First-principles data

r2SCAN run on rhombohedral ScGa7Al2O15 (space group R-3) finished: magnetic moment = 0.0 μ_B/atom
r2SCAN run on lanarkite (Pb2O(SO4)) finished: hole self-trapping energy = 0.57 eV, depth of the hole polaron level = 1.69 eV
r2SCAN run on monoclinic PdPtCu (space group C2/m) finished: crystal density = 14.39 g/cm³, energy above the convex hull of competing phases = 9 meV/atom, cohesive energy per atom = 4.68 eV/atom, density of states at the Fermi energy = 0.88 per eV per atom
r2SCAN run on 1150 °C-grown Si with 10^18.65/cm³ B doping and 10^19.1/cm³ Sn co-doping finished: log₁₀ of the valence-band hole concentration in cm⁻³ = 18.65, log₁₀ of the solubility C_sol in cm⁻³ = 20.08, supersaturation Δμ = -0.316 eV
HSE06 run on Cs3Bi (space group Fm-3m) finished: calculated band gap E_g = 1.0 eV [observed: band gap = 0.55 eV (β)]
r2SCAN+rVV10 run on orthorhombic PbI2 (space group Pnnm) finished: calculated band gap E_g = 2.4 eV [observed: PbI2 (hexagonal, P-3m1): band gap = 2.57 eV]
HSE06 run on CaY2S4 (space group Fd-3m) finished: calculated smallest direct band-gap energy E_g,dir = 3.53 eV
r2SCAN run on rhombohedral Ag3RhCl6 (space group R3) finished: crystal density = 4.53 g/cm³, energy above the convex hull of competing phases = 31 meV/atom, cohesive energy per atom = 2.89 eV/atom
HSE06 run on tetragonal CuGaCl4 (space group P-42c) finished: calculated smallest direct band-gap energy E_g,dir = 3.82 eV
r2SCAN+rVV10 run on m-GaTe, (20-1) face finished: ionization energy (IE) calculated with a semilocal XC functional = 4.74 eV, depth of the conduction band minimum below the vacuum level in semilocal DFT = 3.58 eV [observed: GaTe (C2/m): ionisation energy = 4.95 eV]
r2SCAN-D4 run on CAN-type SiGeO4 at 342 K and 6 bar, Cl2 alone finished: Q_ads = 35.1 kJ mol⁻¹
r2SCAN+rVV10 run on AgPo2I (space group P21/c) finished: ΔE_f = -0.1 eV/atom
r2SCAN run on SrAgSF (space group Ibca) finished: crystal density = 5.33 g/cm³, energy above the convex hull of competing phases = -21 meV/atom, cohesive energy per atom = 4.39 eV/atom
PBEsol run on Si: silicon with 3 N added, in charge state +1, structure 04274c finished: energy change from the start = -0.28 eV
r2SCAN+rVV10 run on Ag2PdO2 (space group Immm), (013) surface finished: specific surface energy = 1.1 J m-2
r2SCAN+rVV10, averaged at 300 K run on tetragonal HfCl2F2 (space group I4/mmm) finished: direction-averaged hole mass = 2.07 m₀